Simulation summary

Compound & Symmetry & Case & Method & Remark & Result \\
\hline
gas-phase reaction Sc(N(CH$_{3}$)$_{2}$)3 + HI → Sc(N(CH$_{3}$)$_{2}$)2I + HN(CH$_{3}$)$_{2}$ & - & - & ωB97X-D3(BJ) & - & internuclear separation of the reacting Sc–N bond in the first reactant 2.00 Å; Mayer bond order in reactant 1 of the Sc–N bond involved in the reaction 0.88; Hirshfeld charge of Sc in the first reactant 0.68 e; length of the reacting H–I bond in the second reactant 1.61 Å; Mayer's bond order for the reacting hydrogen-iodine bond in the second-listed reactant 0.99 \\
Ge4SeS3 & P-1 & Sn on S's site, an ordered alloy, on the 2i site with 3 Ge neighbours at a mean 2.43 Å & DFT-HSE06 & this charge state isn't settled & nearest-neighbor Sn-Ge distance (charge state +3) 2.73 Å; tin displacement from the lattice site in the +3 charge state 1.77 Å; nearest-neighbor Sn-Ge distance (charge state 0) 2.67 Å; tin displacement from the lattice site in the 0 charge state 0.08 Å; nearest-neighbor Sn-Ge distance (charge state -1) 2.67 Å; tin displacement from the lattice site in the -1 charge state 0.20 Å \\
zinc blende GaAs & F$\bar{4}$3m & $\mathrm{Be_{Ga}}$–$\mathrm{v_{As}}$, charge -1, spin 1/2, about Cs symmetry, nucleus: Ga with 3 As at 2.51 to 2.64 Å and 1 Ga at 2.85 Å, 3.55 Å from the atom with the most spin, mean of 2 alike & PBEsol on HSE06 geometries & this charge is never the stable one; the isotropic part lacks core polarization & gallium-69 contact hyperfine constant 206 MHz; dipolar hyperfine coupling T(⁶⁹Ga) (A∥ = A$_{iso}$ + 2T) 6.23 MHz \\
aqueous Ge(OH)$_{3}$-OGe(OH)$_{3}$ + F⁻ reaction (Ge–O cleavage, GeO$_{2}$ cluster model) & - & no further explicit waters, etchant at 1 mol/L, associative path & ωB97M-V/C-PCM//B3LYP-D4 & this method missed its lab check; the vibrations don't confirm a saddle; with so few waters the separated reactants lie too high, so the etchant seems too reactive & free energy of the second transition state (Ge–O bond breaking) relative to the isolated reactants at 25 °C -22.6 kJ/mol \\
CH$_{4}$ on graphite(0001) & - & not dissociated, surface concentration 0.77E14 cm-2 & r2SCAN+rVV10 & - & nearest nonbonded approach of adsorbate C to surface C 3.33 Å; largest change in C-H bond length on adsorption 0.002 Å \\
N on O's site with added H near the interface of amorphous HfO2 on amorphous InGa3Zn2O8 & - & 0.6 Å into the amorphous InGa3Zn2O8 from interface 1 & DFT-HSE06 & one site in one model; a metastable level; the glass itself may hold the carrier; the passivant doesn't stay bonded at the defect; includes a wider rearrangement of the stack; this method missed its lab check & (+4/+3) charge transition level above the VBM of amorphous InGa$_{3}$Zn$_{2}$O$_{8}$ 2.85 eV; (+3/+2) charge transition level above the VBM of amorphous InGa$_{3}$Zn$_{2}$O$_{8}$ 2.55 eV \\
Co at the Mo/TaN coincidence phase boundary, (110) plane of Mo against the N-terminated (0001) plane of WC-type TaN & - & one impurity atom per 1.05 nm², near-coincidence match of 15:14 surface cells, in-plane rotation 0.4°, misfit accommodated by straining TaN 1.4% and -0.7% & RPBE & not checked against measurements; an idealized interface, with no sites tried inside the TaN & minimum segregation energy over all sites, relative to a substitutional site in bulk Mo (negative if bound) -0.38 eV \\
hexagonal VN & P$\bar{6}$m2 & Re impurity, rich limits from the elemental reference phases or the onset of spontaneous vacancy formation, neglecting secondary compound phases & RPBE on r2SCAN geometries & the same calculation in r2SCAN missed its lab check & activation energy for V-vacancy-mediated diffusion at equilibrium under V-rich conditions, referenced to the most stable site 6.36 eV; equilibrium activation energy Q for diffusion via V vacancies in the N-rich limit, measured from its lowest-energy site 4.42 eV \\
gaseous Si(OH)(OtBu)2 & - & name: bis(tert-butoxo)(hydroxo)silicon & binary-encounter-Bethe (BEB) theory on G0W0 levels//ωB97X-D3(BJ) & not checked against measurements & electron energy at the ionization cross section maximum 77 eV \\
Ga–N bond cleavage in GaCl$_{2}$(H$_{2}$O)-NHGa(OH)$_{2}$(H$_{2}$O) (a cluster model of GaN) by HF in aqueous solution & - & 1 M etchant, 3 more waters treated explicitly, bond from the metal to the incoming group forms first & ωB97M-V/SMD//B3LYP-D4 & this method missed its lab check; includes the metal's uptake of water; the metal may hold too few waters; forms with a further bridge, which can be much lower, were left out & reactant complex (RC) electronic energy relative to infinitely separated reactants -64.1 kJ/mol; electronic energy ΔE of the first TS (formation of the gallium-fluorine bond) with the isolated reactants as zero -63.0 kJ/mol; relative electronic energy of the intermediate with the bond uncleaved and a new ligand other than water at the metal center (separated reactants = 0) -80.5 kJ/mol; ΔE(TS2, Ga–N cleavage) relative to separated reactants -23.4 kJ/mol; relative electronic energy of the product complex (separated reactants set to zero) -97.6 kJ/mol \\
TiSi$_{2}$O$_{6}$ glass & - & one NH3 molecule, at one cell's bottleneck, in a ring of 3 Ti, 6 Si and 9 O atoms, centred 2.25 Å from the nearest atom of the undisturbed glass, closest contact H to O 1.79 Å, at the transition state & r2SCAN+rVV10 & a learned potential made the glass; bonds of the glass change; counted from a lower form of the glass; a lower path may be missing & rigid-host harmonic ω$_{max}$ of the guest 3630 cm-1; 2nd largest harmonic wavenumber of the guest species with the host immobilized 3590 cm-1; harmonic wavenumber ν̃ of the 3rd highest guest mode in a rigid glass matrix 3480 cm-1; harmonic vibrational frequency of the guest's 4th highest mode with the glass atoms frozen 1670 cm-1; harmonic vibrational frequency of the guest's 5th highest mode with the glass atoms frozen 1610 cm-1; harmonic vibrational frequency of the guest's 6th highest mode with the glass atoms frozen 1070 cm-1 \\
fluorinated m-HfO$_{2}$($\bar{1}$11) at a coverage of 18.3 F atoms nm⁻² & - & surface Hf atom (bonded to 3 O and 4 F, and to F of the adsorbate; 2.2 Å below the adsorbate-free surface's top heavy atom) beside intact adsorbed CHF3, adsorbed at an areal density of 0.76/nm² & r2SCAN ΔSCF on r2SCAN+rVV10 geometries & its lab check passed, but had no case like this; the surface is metastable, as it has a lower form; less sure for a transition metal in a compound & Hf 4f7/2 BE shift from the substrate signal 1.11 eV; Hf 4f7/2 initial-state shift vs. the substrate line 0.82 eV; Hf 4f7/2 core-level shift from the substrate line (final-state part only) 0.29 eV \\
gaseous InCl2(NEt2) & - & name: dichloro(diethylamido)indium & G0W0@ωB97X-D3(BJ)//ωB97X-D3(BJ) & not checked against measurements & binding energy of occupied level 8, counted from the highest, with levels of like energy grouped 13.4 eV; binding energy of occupied level 9, counted from the highest, with levels of like energy grouped 13.9 eV; binding energy of occupied level 10, counted from the highest, with levels of like energy grouped 14.6 eV; binding energy of occupied level 11, counted from the highest, with levels of like energy grouped 16.1 eV; binding energy of occupied level 12, counted from the highest, with levels of like energy grouped 16.3 eV; binding energy of occupied level 13, counted from the highest, with levels of like energy grouped 19.4 eV \\
amorphous multicomponent oxide with In, Ga and Zn cations in a mole ratio of 2:1:2 & - & Zn atom (with a share of the trapped electrons; neighbours O at 1.89, 2.04 and 2.07 Å; nearest metal In at 2.56 Å; 2.62 Å from the defect) at interstitial H (charge -1; as a hydroxyl; nearest metals Zn at 2.6 Å, Zn at 2.7 Å, In at 2.7 Å, Ga at 3.0 Å and Zn at 3.2 Å) & DFT-r2SCAN & such values missed their lab check; a learned potential made the glass; it may ionize in a larger cell; metals trap two of the electrons, and in HSE06 such forms are almost never as stable as charge +1; includes a lasting rearrangement of the glass & nuclear quadrupole coupling constant C_Q of ⁶⁷Zn 26.9 MHz; EFG asymmetry parameter η 0.55 \\
amorphous SiO2 on amorphous InGaZnO4 (model 2) & - & O atom (bonded to 1 N at 1.50 Å and 2 Si at 1.71 to 1.77 Å; bonded to the added N; 1.4 Å into the amorphous SiO2 from the interface) at an O vacancy with added N (charge +1; 1.6 Å into the amorphous SiO2 from the interface) in a stack & DFT-HSE06 & one small model of the interface & ground-state IAO charge of O -0.54 e \\
gaseous PdCl2(tmeda) & - & name: dichloro(tetramethylethylenediamine)palladium & PBE0-D3(BJ)//ωB97X-D3(BJ) & not checked against measurements & ionisation energy (vertical) 8.07 eV; adiabatic IE 7.94 eV; vertical electron affinity 0.36 eV; adiabatic electron affinity 1.26 eV; anion vertical electron detachment energy (VEDE) 2.16 eV \\
a single Hf adatom at a B step (with a triangular microfacet) of Ag(111) & - & - & r2SCAN+rVV10 & this method missed its lab check on metal adatoms; the adatom is metastable, as it's lower once it enters or rearranges the surface & adsorption energy at the step foot, relative to the free atom (negative = bound) -4.379 eV \\
the reaction HfH(NH2)Cl* → Hf(NH2)Cl* + H* on Hf/N-terminated HfN(100) & - & - & harmonic transition-state theory on optB88-vdW//rev-vdW-DF2 & the same calculation in rev-vdW-DF2 missed its lab check on barriers & decadic logarithm of the forward rate coefficient in s⁻¹ at 200 °C 6.2; decadic logarithm of the forward rate coefficient in s⁻¹ at 300 °C 7.5; decadic logarithm of the forward rate coefficient in s⁻¹ at 400 °C 8.3; lg(k$_{rev}$/s⁻¹) at 300 °C, site-normalised, unit coverages 9.5 \\
single S atom on a pristine freestanding 1H-MoS$_{2}$ monolayer & - & at the transition state for permeation & r2SCAN+rVV10 & bonds of the sheet break open; the guest pulls one of the sheet's atoms from its place; changing places with one of the sheet's atoms may be far easier & distortion energy of the sheet 7.85 eV; total spin magnetic moment 0.00 Bohr magnetons \\
a-InGaZnO$_{4}$ (cooling rate 3 K/ps) & - & O atom (bonded to 2 In and 1 Ga; 2.82 Å from the defect) at an O vacancy holding one H (charge -1; as H on metal; the missing O was bonded to 3 Ga; nearest metals Ga at 1.7 Å, Ga at 2.0 Å, Ga at 2.2 Å, Ga at 3.0 Å and Zn at 3.3 Å) & HSE06 on r2SCAN geometries & such values missed their lab check; a learned potential made the glass; metals trap two of the electrons, and in HSE06 such forms are almost never as stable as charge +1 & C_Q (e²qQ/h) of ¹⁷O -4.57 MHz \\
amorphous Ga-Zn mixed oxide with a molar Ga-to-Zn ratio of 1:1 & - & O atom (bonded to 2 Ga and 1 Zn at 1.88 to 1.92 Å), defect-free quenched configuration #6 & DFT-r2SCAN & such values missed their lab check; a learned potential made the glass & C_Q (e²qQ/h) of ¹⁷O 3.66 MHz; EFG asymmetry parameter η 0.43 \\
amorphous In-Zn mixed oxide with a molar In-to-Zn ratio of 1:1 & - & nearest metal to an H on metal at an O vacancy holding two H (charge +2) & HSE06 ΔSCF on r2SCAN geometries & not checked against measurements; a learned potential made the glass; without the cell's charged background, about 0.2 eV higher per unit of positive charge; some sites include a lasting rearrangement of the glass & In 3d core-level shift (CLS) averaged over 4 In sites and referenced to the mean In binding energy in the defect-free film 0.24 eV; min. ΔBE(In 3d) (4 In sites, vs. mean In BE of the defect-free film) -0.03 eV; highest indium 3d binding-energy shift among the 4 sites occupied by indium, with that element's mean in the defect-free film taken as zero 0.52 eV \\
O vacancy with added H near the interface of monoclinic HfO$_{2}$(001) on amorphous SiO$_{2}$ & - & within monoclinic HfO$_{2}$, 1.5 Å away from interface no. 1 & DFT-HSE06 & one site in one model; the defect moves or rebonds away from this site; its rebonding leaves an atom further out short of a bond; not checked against measurements & E$_{b}$(H) at constant q = 0 (vs. free H atom, E$_{b}$ > 0 means bound) 2.02 eV \\
α-cristobalite SiO2(101) with 4.9 single silanols per nm² & - & band of the antisymmetric Si-C stretch of CH3 bonded to Si (mixed with the rock of CH3 bonded to Si; one mode per cell) at the reacting site before the step O-SiMe3* + InMe3 → O-InMe2* + SiMe4 (earlier: SiMe3(NMe2) binds at O-H and loses NMe2 as HNMe2), 1.6 nm² cell & rev-vdW-DF2 & not checked against measurements; less sure, as it couples to atoms that were held & IR intensity per cell with the field normal to the surface 0.1 km/mol \\